formula & symmetry & case & method & calculated Eg [eV] & lab value \\
\hline
Sn3SiO8 & C2/m & - & HSE06@PBE & 3.2 & - \\
B4PSb3 & Amm2, #38 & - & hybrid DFT (HSE06) & 1.1 & - \\
Cs3BrI2 & P4/mmm, #123 & - & DFT (LDA) & 3.6 & - \\
Ge2Si & C2/m & +1% biaxial strain in the (010) plane & HSE06@PBE & 0.8 & - \\
cubic CaTiO3 & Pm-3m & - & r2SCANh & 3.2 & CaTiO3 (Pnma): band gap 3.5 eV (powder) \\
La2BiInO6 (lanthanum bismuth indium oxide) & P-6m2, #187 & - & TPSS & 1.4 & - \\
Na2PtO2 (sodium platinum oxide) & Immm, #71 & -2.4% biaxial strain in the (001) plane & HSE06@PBE & 3.1 & - \\
Al2PAs & R3m, #160 & +1.2% biaxial strain in the (0001) plane & WC & 1.3 & - \\
PbSnO2 (lead tin oxide) & - & two-dimensional structure, +3.2% biaxial strain in its plane & PBE0@PBE & 3.8 & - \\
Al4P3As & R-3m, #166 & - & DFT (PBEsol) & 0.0 & - \\
InAl2P3 & P3m1 & - & PBE0@PBE & 2.6 & - \\
InAl3N4 (indium aluminum nitride) & P3m1, #156 & at 10 GPa & GW (G0W0 from PBE) & 2.8 & - \\
SnHgSTe & Pmm2, #25 & on the lattice of PbHgSTe & DFT (r2SCAN) & 0.0 & - \\
GeHfO3 & Amm2 & on the lattice of GeTiO3 & DFT (r2SCAN) & 2.7 & - \\
GeSiO4 & I41md, #109 & - & GW (G0W0 from PBE) & 5.9 & - \\
Ti2Ni2AlSb (titanium nickel aluminum antimonide) & R3m, #160 & +0.8% biaxial strain in the (0001) plane & DFT (PBEsol) & 0.5 & - \\